Computed values

| Crystal | Case | Method | Remark | Electron affinity [eV] |
|---|---|---|---|---|
| ordered PbS₀.₅Se₀.₅ | two-dimensional (2D) nanosheet, uniaxially strained by +4% along a shortest lattice vector | HSEsol | doubtful | 3.34 |
| GeS | two-dimensional (2D) nanosheet, uniaxial strain ε_yy = -0.8%, y in-plane and ⊥ shortest lattice vector | HSE06@PBE | - | 2.96 |
| GeSb₂S₄ | two-dimensional (2D) nanosheet | PBEsol | doubtful | 5.85 |
| BO₂N | two-dimensional (2D) nanosheet, uniaxially strained in-plane by +1%, normal to a shortest lattice vector, remaining dimensions unchanged | PBEsol | doubtful | 7.21 |
| WTe₂ | two-dimensional (2D) nanosheet, under an in-plane biaxial strain of +3% | HSEsol | - | 3.89 |
| HfSSe | two-dimensional (2D) nanosheet | PBEsol | - | 5.03 |
| InSbSTe₂ | two-dimensional (2D) nanosheet, keeping the BiSbSTe₂ lattice | LDA | doubtful | 5.49 |
| VTe₂ | two-dimensional (2D) nanosheet | PBE | - | 4.86 |
| WSSe | two-dimensional (2D) nanosheet, under an in-plane biaxial strain of -1% | HSE06 | doubtful: the step to a band edge, which was taken from another method's bands, may not hold here | 3.78 |
| SnO | two-dimensional (2D) nanosheet | PBEsol | - | 3.01 |
| Mg₂Cd₂I₅Cl₃ | two-dimensional (2D) nanosheet, under an in-plane biaxial strain of +1% | HSE06 | - | 3.54 |
| InS | sheet, on the lattice of InSe | PBE | - | 5.10 |
| Ge₂PBr | two-dimensional (2D) nanosheet | LDA | - | 4.56 |
| MoTe₂ | two-dimensional (2D) nanosheet | r²SCAN | - | 3.94 |
| Hf2TiS6 | sheet, +1% biaxial strain in its plane | PBEsol | - | 5.59 |
| GeSb2Te4 | sheet | PW91 | - | 4.14 |
| Hf₂ZrTiS₈ | two-dimensional (2D) nanosheet | r²SCAN | - | 5.56 |
| ordered SnS₁.₅Se₀.₅ | two-dimensional (2D) nanosheet, under an in-plane biaxial strain of +3% | LDA | doubtful | 5.59 |
| BiSb₃S₆ | two-dimensional (2D) nanosheet, under an in-plane biaxial strain of +0.8% | PW91 | - | 5.16 |
| SnPtS2Se2 | sheet, +1.6% biaxial strain in its plane | HSE06 | doubtful: the k-points may have missed a band edge, or a crossing of bands | 4.59 |
| NaSbBr₄ | two-dimensional (2D) nanosheet | r²SCAN | - | 4.72 |
| PbFI | two-dimensional (2D) nanosheet | PBEsol | - | 4.23 |
| Ga6Se5S | sheet | PBE | doubtful | 3.82 |
| BiSb3Te6 | sheet | PBEsol | - | 4.33 |